Compound & Symmetry & System & Theory & Remark & Result \\
\hline
Al3PdGd3Ge2 & P-62m, no. 189 & - & DFT (r2SCAN) & - & DOS(EF) 0.37 per eV per atom \\
Pt12Y2Si7 & P-3, no. 147 & - & DFT (r2SCAN) & - & Im ε_inter at ħω = 3 eV 13; Im ε_inter at ħω = 5 eV 10 \\
Zn3AgTl4F12 & Im-3m, no. 229 & - & DFT (r2SCAN) & - & E_hull 32 meV/atom; E_coh per atom 3.46 eV atom⁻¹; ρ_calc 7.62 g/cc; SOC-corrected formation energy -2.110 eV atom⁻¹ \\
TlTmS2O8 & C2/m, no. 12 & - & DFT (r2SCAN) & - & electron occupation of the 3p subshell per sulfur atom 1.2; S 3p-band center vs. VBM (occupied states) -5.99 eV; electron occupation of the 2p subshell per oxygen atom 4.9; O 2p-band center vs. VBM (occupied states) -2.65 eV \\
CuInTiSe3 & P21/m & - & DFT (r2SCAN) & - & solar absorptance αs (opaque) 59 %; luminous transmittance of a 10 nm thick film 31 %; spectral width of the hyperbolic regime 0.00 eV; mean ε2 over 800–2500 nm (interband only, no Drude term) 7.7 \\
Ir4SiP & P4/mmm, no. 123 & - & DFT (r2SCAN) & - & bulk resistivity times mean free path along the axis where the product is largest 6.96 ×10⁻¹⁶ Ω m² \\
Ag3RbTe2 & C2/m, no. 12 & - & r2SCAN+rVV10 & elastically unstable & single-crystal elastic constant C11 60.6 GPa; single-crystal elastic constant C12 14.4 GPa; single-crystal elastic constant C13 23.1 GPa; single-crystal elastic constant C22 61.6 GPa; single-crystal elastic constant C23 21.8 GPa; single-crystal elastic constant C33 40.4 GPa \\
TiMoP3O12 & R3c, no. 161 & - & r2SCAN+U & - & E_hull 19 meV/atom; ρ_calc 3.09 g/cc \\
CaSbCl6 & C2/m, no. 12 & - & r2SCAN+rVV10 shifted to the HSE06 gap & - & refractive index in the long-wavelength limit 2.37; high-frequency dielectric constant 5.61; refractive index n (λ = 589 nm) 1.92; birefringence Δn at long wavelengths 0.523; birefringence at a wavelength of 589 nm 0.230; direct absorption onset at α = 1 μm⁻¹ 0.96 eV \\
Ga3AuRu2 & P4/mmm, no. 123 & - & DFT (r2SCAN) & - & electron occupation of the 4p subshell per gallium atom 2.1; normalized first moment of the occupied Ga 4p projected density of states about EF -4.55 eV \\
Ti3FePd12 & P4/mmm & - & DFT (r2SCAN) & - & electron occupation of the 3d subshell per titanium atom 2.6; normalized first moment of the occupied Ti 3d projected density of states about EF -2.68 eV; electron occupation of the 3d subshell per iron atom 6.3; normalized first moment of the occupied Fe 3d projected density of states about EF -4.23 eV; electron occupation of the 4d subshell per palladium atom 9.3; normalized first moment of the occupied Pd 4d projected density of states about EF -3.21 eV \\
Sr3EuN2I2 & P3m1 & - & r2SCAN+rVV10 & - & net magnetic moment μ 0.9 μB per atom \\
InMoSc2C & P4/mmm, no. 123 & - & DFT (r2SCAN) & - & bulk resistivity times mean free path along the axis where the product is largest 31.9 ×10⁻¹⁶ Ω m² \\
Ca2ScPt7P3 & I-4m2 & - & DFT (r2SCAN) & - & heat of formation -1.2 eV atom⁻¹ \\
Fe6Sc12Sb & Im-3, no. 204 & Sb-121 Moessbauer spectrometry & DFT (r2SCAN) & - & Sb Mössbauer isomer shift with respect to InSb 1.95 mm/s; eQV_zz(Sb) 0.00 mm/s \\
GaPt2SrGe & P4/nmm, no. 129 & - & DFT (r2SCAN) & - & spectral width of the hyperbolic regime 0.00 eV; mean ε2 over 800–2500 nm (interband only, no Drude term) 38 \\
MoW3Cu4O16 & P1, no. 1 & - & r2SCAN+U & - & E_hull 0.0 meV/atom; ρ_calc 7.18 g/cc \\
PuCaO2I & P2_1/m, no. 11 & - & DFT (r2SCAN) & - & nearest-neighbour bond length d(Pu–O) 2.17 Å; nearest-neighbour bond length d(Ca–O) 2.28 Å; nearest-neighbour bond length d(Ca–I) 3.32 Å \\
AgIr4B3 & Pmmm, no. 47 & Ir-193 Moessbauer spectrometry & DFT (r2SCAN) & - & site-averaged isomer shift δIS (rel. to Ir metal) -0.50 mm/s \\
HfCu2Ba2Se5 & C2/m, no. 12 & - & r2SCAN+rVV10 & - & effective mass of electrons 0.44 m0 \\
Rh4BaAs2 & P4_2/mnm, no. 136 & - & DFT (r2SCAN) & - & average volume per atom 17 Å³/atom \\
BiTaTi2 & P4/mmm, no. 123 & - & DFT (r2SCAN) & - & Im ε_inter at ħω = 0.5 eV 15; Im ε_inter at ħω = 0.75 eV 32; Im ε_inter at ħω = 1 eV 41; Im ε_inter at ħω = 1.25 eV 37; Im ε_inter at ħω = 1.5 eV 27; Im ε_inter at ħω = 2 eV 22 \\
Y3Rh7P4 & C2/m & - & DFT (r2SCAN) & - & Fermi-level DOS projected onto Y 4d orbitals (per eV per Y atom) 0.40; Fermi-level DOS projected onto Rh 4d orbitals (per eV per Rh atom) 0.69; Fermi-level DOS projected onto P 3p orbitals (per eV per P atom) 0.39 \\
Fe8TiHf3 & R3m, no. 160 & - & DFT (r2SCAN) & - & nearest-neighbour Fe–Fe distance 2.46 Å; nearest-neighbour bond length d(Hf–Fe) 2.85 Å; nearest-neighbour bond length d(Ti–Fe) 2.87 Å \\